Relaxed structures from a DFT study of S on Si's site next to interstitial H in Si (Fd-3m)

They can include metastable forms and reference structures, such as a clean host or a free molecule. Learned potentials proposed many of the starting structures, and made any amorphous part.

A periodic cell (HSSi255, net moment 1 μB), relaxed in r2SCAN:
257
Lattice="-10.8885 10.8885 10.8885 10.8885 -10.8885 10.8885 10.8885 10.8885 -10.8885" pbc="T T T"
Si 9.527 9.529 -9.528
Si 8.166 10.89 -8.166
Si 9.527 6.806 -6.805
Si 6.805 9.528 -6.805
Si 12.246 9.524 -6.807
Si 10.888 5.444 -5.445
Si 8.165 8.167 -5.445
Si 5.447 10.889 -5.441
Si 14.967 4.091 -4.078
Si 6.804 6.805 -4.085
Si 12.248 6.806 -4.085
Si 9.527 9.527 -4.085
Si 6.812 12.246 -4.078
Si 4.087 14.967 -4.077
Si 16.328 2.73 -2.72
Si 8.164 5.442 -2.725
Si 13.607 5.454 -2.716
Si 5.44 8.165 -2.726
Si 10.885 8.164 -2.728
Si 2.723 10.888 -2.722
Si 8.175 10.885 -2.716
Si 5.451 13.606 -2.72
Si 2.727 16.298 -2.687
Si 4.083 1.361 -1.362
Si 14.969 1.363 -1.36
Si 20.409 1.365 -1.356
Si 1.358 4.089 -1.357
Si 6.801 4.08 -1.366
Si 12.247 4.079 -1.366
Si 4.079 6.801 -1.368
Si 9.526 6.804 -1.364
Si 1.361 9.527 -1.361
Si 6.801 9.526 -1.366
Si 12.248 9.526 -1.371
Si 4.085 12.248 -1.36
Si 4.087 17.688 -1.356
Si 1.358 20.414 -1.355
Si 1.36 14.95 -1.339
Si -0.002 0.004 0.001
Si 16.318 0.003 0.014
Si 2.72 2.723 -0.001
Si 8.164 2.718 -0.007
Si 13.608 2.724 0
Si -0.002 5.449 0.004
Si 5.439 5.443 -0.007
Si 10.885 5.438 -0.008
Si 2.722 8.164 -0.003
Si 8.159 8.164 -0.008
Si 0.002 10.889 0
Si 5.445 10.887 0
Si 2.724 13.597 0.014
Si 0.001 16.334 0
Si 12.257 6.793 1.346
Si 9.514 9.535 1.346
Si 4.085 -1.363 1.362
Si 9.529 -1.361 1.362
Si 14.962 -1.359 1.37
Si 1.359 1.363 1.362
Si 6.804 1.36 1.359
Si 12.247 1.361 1.359
Si 17.692 1.363 1.363
Si -1.366 4.091 1.365
Si 4.081 4.083 1.359
Si 9.521 4.078 1.357
Si 14.971 4.084 1.361
Si 1.361 6.808 1.362
Si 6.8 6.799 1.357
Si -1.358 9.528 1.361
Si 4.082 9.526 1.359
Si 1.362 12.241 1.37
Si 6.805 12.25 1.361
Si -1.358 14.974 1.362
Si 4.084 14.971 1.363
Si 1.362 17.694 1.361
Si 10.889 -2.72 2.724
Si 16.332 -2.719 2.722
Si 2.716 -0.005 2.72
Si 8.166 0 2.721
Si 13.605 0.003 2.728
Si -0.003 2.726 2.722
Si 5.43 2.709 2.72
Si 10.886 2.721 2.719
Si 16.333 2.724 2.724
Si 2.721 5.444 2.721
Si 8.131 5.41 2.717
Si 13.609 5.439 2.724
Si 10.832 8.111 2.65
Si 0.001 8.167 2.724
Si 5.443 8.165 2.719
Si -2.718 10.89 2.721
Si 2.724 10.883 2.728
Si 8.161 10.888 2.724
Si 0.002 13.611 2.722
Si 5.445 13.611 2.724
Si -2.721 16.335 2.721
Si 2.723 16.333 2.722
Si -0.002 19.054 2.72
Si 4.082 -4.081 4.083
Si 9.527 -4.081 4.084
Si 14.971 -4.079 4.083
Si 6.805 -1.361 4.083
Si 12.246 -1.359 4.087
Si -1.36 1.361 4.083
Si 4.074 1.353 4.082
Si 9.527 1.361 4.082
Si 14.973 1.361 4.085
Si -4.079 4.079 4.085
Si 1.36 4.084 4.083
Si 6.783 4.062 4.084
Si 12.247 4.078 4.085
Si -1.359 6.806 4.084
Si 4.083 6.805 4.082
Si 9.492 6.771 4.056
Si -4.074 9.526 4.085
Si 1.362 9.524 4.087
Si 6.799 9.526 4.085
Si -1.358 12.25 4.083
Si 4.082 12.252 4.085
Si -4.08 14.976 4.087
Si 1.361 14.972 4.084
Si 11.833 9.112 4.5
Si 5.44 -5.44 5.446
Si 10.885 -5.438 5.447
Si 16.332 -5.442 5.441
Si 2.72 -2.721 5.443
Si 8.165 -2.721 5.444
Si 13.609 -2.721 5.444
Si 0 -0.001 5.443
Si 5.444 0.001 5.442
Si 10.887 0.002 5.446
Si -2.718 2.719 5.446
Si 2.722 2.722 5.442
Si 8.167 2.722 5.443
Si 13.614 2.721 5.446
Si -5.436 5.438 5.447
Si 0 5.444 5.444
Si 5.444 5.445 5.443
Si 10.894 5.449 5.439
Si -2.717 8.164 5.447
Si 2.723 8.165 5.446
Si 8.17 8.173 5.439
H 10.958 8.237 5.375
Si 0.001 10.887 5.444
Si 5.443 10.893 5.446
Si -2.721 13.61 5.441
Si 2.722 13.614 5.447
Si 9.526 -6.802 6.807
Si 6.804 -4.081 6.806
Si 12.248 -4.081 6.805
Si 4.083 -1.361 6.802
Si 9.527 -1.361 6.805
Si 14.97 -1.361 6.804
Si 1.361 1.362 6.802
Si 6.807 1.361 6.802
Si 12.251 1.361 6.806
Si -1.36 4.082 6.806
Si 4.082 4.086 6.802
Si 9.533 4.087 6.8
Si -4.08 6.804 6.807
Si 1.36 6.806 6.805
Si 6.808 6.811 6.8
Si 12.277 6.77 6.84
Si -6.79 9.535 6.818
Si -1.359 9.527 6.805
Si 4.083 9.529 6.806
Si 9.492 9.556 6.84
Si 1.361 12.249 6.804
Si -4.093 12.252 6.789
Si 6.8 12.254 6.812
Si -1.362 14.971 6.803
Si 10.885 -8.157 8.173
Si 8.164 -5.441 8.169
Si 13.607 -5.45 8.157
Si 5.443 -2.718 8.165
Si 10.888 -2.721 8.167
Si 2.723 0.002 8.161
Si 8.167 0.002 8.165
Si 0.003 2.722 8.165
Si 5.451 2.73 8.158
Si 10.889 2.722 8.166
Si -2.719 5.442 8.169
Si 2.723 5.446 8.165
Si 8.172 5.451 8.16
Si -5.436 8.164 8.173
Si 0 8.167 8.167
Si 5.444 8.168 8.166
Si 10.894 8.172 8.162
Si -8.168 10.888 8.172
Si -2.728 10.886 8.157
Si 2.721 10.89 8.167
Si 8.131 10.894 8.201
Si -5.448 13.607 8.158
Si -0.002 13.607 8.162
Si 6.801 -6.799 9.531
Si 4.085 -4.066 9.536
Si 9.527 -4.081 9.528
Si 6.809 -1.365 9.524
Si -1.345 1.363 9.536
Si 4.09 1.369 9.514
Si 9.531 1.361 9.525
Si -4.078 4.08 9.531
Si 1.357 4.087 9.524
Si 6.81 4.089 9.522
Si -1.36 6.805 9.528
Si 4.082 6.809 9.525
Si 9.533 6.811 9.524
Si -4.079 9.526 9.532
Si 1.36 9.528 9.527
Si 6.783 9.527 9.549
Si -1.366 12.246 9.52
Si 8.164 -8.159 10.893
Si 5.44 -5.435 10.892
Si 2.713 -2.704 10.897
Si 8.168 -2.718 10.889
Si 0.017 -0.008 10.897
Si 5.463 0.022 10.869
Si -2.714 2.718 10.892
Si 2.743 2.742 10.869
Si 8.175 2.73 10.881
Si -5.438 5.443 10.893
Si 0.003 5.446 10.889
Si 5.451 5.453 10.881
Si -8.163 8.165 10.889
Si -2.718 8.165 10.892
Si 2.722 8.169 10.889
Si 8.167 8.168 10.889
Si -5.444 10.887 10.887
Si -0.003 10.889 10.885
Si 6.796 -4.066 12.248
Si 4.124 -1.356 12.208
Si 1.365 1.403 12.208
Si 6.818 1.369 12.242
Si -1.345 4.074 12.248
Si 4.09 4.097 12.242
Si 1.361 6.809 12.249
Si -4.076 6.801 12.254
Si 6.807 6.809 12.25
S 2.828 0.108 13.503
Si 8.16 -5.435 13.614
Si 5.435 -2.704 13.619
Si 0.017 2.714 13.619
Si 5.463 2.742 13.589
Si -2.713 5.439 13.614
Si 2.723 5.45 13.609
Si -5.441 8.164 13.61
Si 4.098 -4.096 14.964
Si -1.374 1.377 14.964
Si 4.124 1.403 14.967
Si -4.088 4.089 14.974
Si 1.359 4.093 14.973
Si 5.436 -0.008 16.315
Si -2.73 2.731 16.336
Si 2.713 2.714 16.315
Si 2.794 -2.778 16.388
Si -0.056 0.072 16.389
Si 1.368 1.377 17.707
Si 4.085 4.074 17.677
